DFT results

| Compound | Case | Functional | Remark | Mean energy of the minority-spin Sb p level in the conduction band (above the valence band edge) [eV] | Bottom of the minority-spin Sb p level in the conduction band (above the valence band edge) [eV] | Top of the minority-spin Sb p level in the conduction band (above the valence band edge) [eV] | Filling of the minority-spin Sb p level in the conduction band [%] | Share on Sb of the minority-spin Sb p level in the conduction band [%] |
|---|---|---|---|---|---|---|---|---|
| MgZnO2 (Pmc21) with Sb on 12.5% of the Mg sites (2.6×10²¹ cm⁻³) | ordered alloy, periodic array of neutral dopants, at the undoped r2SCAN lattice, site symmetry m, no spin-orbit coupling | HSE06 on r2SCAN geometries | not checked against measurements; the host is distorted throughout the cell; another form is close in energy, and other methods may prefer it | 5.44 | 4.79 | 6.19 | 0.0 | 41 |